Fr₂K₂OBrCl (I4mm)
functional: PET-MAD-S 1.6 (machine-learned potential)
shear modulus (Hill average): 7.39 GPa
Young's modulus (Hill average): 18.79 GPa
highest zone-centre vibration of the computed cell: 235.0 cm⁻¹
energy of mixing from Fr2K2OBr2 and Fr2K2OCl2 in the I4/mmm structure: 2.696 meV/atom
Poisson's ratio (Hill average): 0.271

Sc₂HfLi (P4/mmm)
functional: MACE-MPA-0 (machine-learned potential)
shear modulus (Hill average): 27.93 GPa
Young's modulus (Hill average): 67.85 GPa
elastic constant C11: 120.9 GPa
elastic constant C12: 1.95 GPa
elastic constant C13: 26.84 GPa
elastic constant C33: 38.79 GPa

Ca₃SiO₅ (P-43m)
functional: MACE-MPA-0 (machine-learned potential)
shear modulus (Hill average): 40.16 GPa
Young's modulus (Hill average): 106.3 GPa
elastic constant C11: 137.5 GPa
elastic constant C12: 81.92 GPa
elastic constant C44: 51.43 GPa
Poisson's ratio (Hill average): 0.324
experiment: Ca3SiO5 (phase not stated): Young's modulus 135 GPa

Hf₃ZrC₂S₂ (P3m1)
functional: MACE-MPA-0 (machine-learned potential)
shear modulus (Hill average): 112.5 GPa
Young's modulus (Hill average): 278.7 GPa
elastic constant C11: 349.3 GPa
elastic constant C12: 110.8 GPa
elastic constant C13: 99.61 GPa
elastic constant C33: 286.2 GPa

BaCdAu₂Zn (F222)
functional: SevenNet-l3i5 (machine-learned potential)
shear modulus (Hill average): 10.28 GPa
Young's modulus (Hill average): 28.76 GPa
elastic constant C11: 53.59 GPa
elastic constant C12: 39.16 GPa
elastic constant C13: 45.32 GPa
elastic constant C33: 70.92 GPa

Mg2ZnN2 (C2/m)
functional: PBEsol
shear modulus (Hill average): 41.98 GPa
Young's modulus (Hill average): 109.4 GPa
Poisson's ratio (Hill average): 0.303
longitudinal speed of sound in a polycrystal: 6.448 km/s
transverse speed of sound in a polycrystal: 3.427 km/s

NaAg₂TlCl₆ (R3)
functional: WC
shear modulus (Hill average): 6.50 GPa
Young's modulus (Hill average): 18.24 GPa
elastic constant C11: 45.35 GPa
elastic constant C12: 33.46 GPa
elastic constant C13: 25.33 GPa

CuAlBr₄ (I-4)
functional: PBEsol
shear modulus (Hill average): 7.02 GPa
Young's modulus (Hill average): 16.72 GPa
elastic constant C11: 14.69 GPa
elastic constant C12: 1.50 GPa
elastic constant C13: 8.97 GPa

Mg2RuSn (P63/mmc)
functional: MACE-MPA-0 (machine-learned potential)
shear modulus (Hill average): 30.32 GPa
Young's modulus (Hill average): 80.30 GPa
elastic constant C11: 139.4 GPa
elastic constant C12: 102.9 GPa
elastic constant C13: 24.41 GPa
elastic constant C33: 124.7 GPa

RbRhO₂ (R-3m)
functional: LDA
shear modulus (Hill average): 81.82 GPa
Young's modulus (Hill average): 207.0 GPa
elastic constant C11: 304.5 GPa
elastic constant C12: 87.78 GPa
elastic constant C13: 85.01 GPa

MgZr₃Cu₂NiAl₂ (Amm2)
functional: PET-OMat-S (machine-learned potential)
shear modulus (Hill average): 41.61 GPa
Young's modulus (Hill average): 110.8 GPa
Poisson's ratio (Hill average): 0.331
longitudinal speed of sound in a polycrystal: 5.299 km/s
transverse speed of sound in a polycrystal: 2.666 km/s
elastic Debye temperature: 346.5 K

Ga₂Al₂N₃P (P3m1)
functional: PET-OMat-S (machine-learned potential)
shear modulus (Hill average): 77.45 GPa
Young's modulus (Hill average): 195.6 GPa
elastic constant C11: 234.9 GPa
elastic constant C12: 86.17 GPa
elastic constant C13: 77.72 GPa
elastic constant C33: 284.9 GPa

CaSn₅Te₆ (C2/m)
functional: PET-OMat-S (machine-learned potential)
shear modulus (Hill average): 20.53 GPa
Young's modulus (Hill average): 52.71 GPa
Poisson's ratio (Hill average): 0.284
longitudinal speed of sound in a polycrystal: 3.410 km/s
transverse speed of sound in a polycrystal: 1.874 km/s
elastic Debye temperature: 193.7 K

Ga2SSeTe (Cm)
functional: PET-OMat-S+D3(BJ) (machine-learned potential)
shear modulus (Hill average): 18.04 GPa
Young's modulus (Hill average): 45.40 GPa
Poisson's ratio (Hill average): 0.258
longitudinal speed of sound in a polycrystal: 3.366 km/s
transverse speed of sound in a polycrystal: 1.921 km/s
elastic Debye temperature: 215.4 K

Sr₂LaTaO₆ (R-3)
functional: PBEsol
shear modulus (Hill average): 48.79 GPa
Young's modulus (Hill average): 129.8 GPa
elastic constant C11: 230.6 GPa
elastic constant C12: 112.9 GPa
elastic constant C13: 73.72 GPa

W2Ru3Al3 (P-6m2)
functional: PET-OMat-S (machine-learned potential)
shear modulus (Hill average): 61.39 GPa
Young's modulus (Hill average): 168.5 GPa
elastic constant C11: 313.8 GPa
elastic constant C12: 146.7 GPa
elastic constant C13: 175.1 GPa
elastic constant C33: 371.2 GPa

AgCu₈ (I4/mmm)
functional: PET-OMAD-S (machine-learned potential)
shear modulus (Hill average): 47.65 GPa
Young's modulus (Hill average): 129.0 GPa
elastic constant C11: 219.4 GPa
elastic constant C12: 88.55 GPa
elastic constant C13: 135.8 GPa
elastic constant C33: 164.4 GPa

Ag₃Tl₃Te₄Se₂ (C2/m)
functional: PET-MAD-S 1.6 (machine-learned potential)
shear modulus (Hill average): 18.40 GPa
Young's modulus (Hill average): 48.74 GPa
highest zone-centre vibration of the computed cell: 138.0 cm⁻¹
energy of mixing from AgTlSe2 and AgTlTe2 in the R-3m structure: 1.628 meV/atom
Poisson's ratio (Hill average): 0.325
longitudinal speed of sound in a polycrystal: 2.922 km/s

La2In3GaAl4 (Amm2)
functional: MACE-MPA-0 (machine-learned potential)
shear modulus (Hill average): 22.66 GPa
Young's modulus (Hill average): 59.45 GPa
highest zone-centre vibration of the computed cell: 287.1 cm⁻¹
energy of mixing from LaGa2Al2 and LaIn2Al2 in the I4/mmm structure: -13.53 meV/atom
Poisson's ratio (Hill average): 0.312
longitudinal speed of sound in a polycrystal: 3.840 km/s

WRhPtNi (I-4m2)
functional: PET-OMat-S (machine-learned potential)
shear modulus (Hill average): 114.2 GPa
Young's modulus (Hill average): 299.3 GPa
elastic constant C11: 353.1 GPa
elastic constant C12: 210.4 GPa
elastic constant C13: 213.7 GPa
elastic constant C33: 395.8 GPa

BaTiV2O8 (C2/m)
functional: SevenNet-l3i5+D3(BJ) (machine-learned potential)
shear modulus (Hill average): 27.69 GPa
Young's modulus (Hill average): 69.66 GPa
Poisson's ratio (Hill average): 0.258
longitudinal speed of sound in a polycrystal: 4.796 km/s
transverse speed of sound in a polycrystal: 2.741 km/s
elastic Debye temperature: 363.0 K

CaSn2 (P-3m1)
functional: PET-MAD-S 1.6 (machine-learned potential)
shear modulus (Hill average): 24.82 GPa
Young's modulus (Hill average): 62.44 GPa
elastic constant C11: 88.77 GPa
elastic constant C12: 30.81 GPa
elastic constant C13: 22.85 GPa
elastic constant C33: 63.24 GPa

CaLaCuGa (F-43m)
functional: PET-MAD-S 1.6 (machine-learned potential)
shear modulus (Hill average): 23.31 GPa
Young's modulus (Hill average): 59.95 GPa
elastic constant C11: 69.06 GPa
elastic constant C12: 35.42 GPa
elastic constant C44: 29.01 GPa
Poisson's ratio (Hill average): 0.286

RhInO4 (P21/c)
functional: HISS
shear modulus (Hill average): 92.46 GPa
Young's modulus (Hill average): 242.1 GPa
Poisson's ratio (Hill average): 0.309
longitudinal speed of sound in a polycrystal: 6.952 km/s
transverse speed of sound in a polycrystal: 3.653 km/s
elastic Debye temperature: 542.7 K